DFT results

optB88-vdW//rev-vdW-DF2 predicts that the cyclic adsorbate cyclo[CH2CH2CH2CH2CHCH] on a Mo(110) slab (remark: the same calculation in rev-vdW-DF2 missed its lab check on binding energies) has a harmonic free energy of adsorption at 10 Pa and 200 °C of -0.37 eV, a harmonic free energy of adsorption at 10 Pa and 300 °C of -0.09 eV and a harmonic free energy of adsorption at 10 Pa and 400 °C of 0.18 eV.

r2SCAN+rVV10//rev-vdW-DF2 predicts that Ru(C6H6)(chd) adsorbed on Ru(10-15) (chd: 1,3-cyclohexadiene) (remark: the same calculation in rev-vdW-DF2 missed its lab check on binding energies; some starts fell apart, so it may be short-lived) has a harmonic free energy of adsorption at 10 Pa and 200 °C of -3.38 eV, a harmonic free energy of adsorption at 10 Pa and 300 °C of -3.08 eV and a harmonic free energy of adsorption at 10 Pa and 400 °C of -2.79 eV.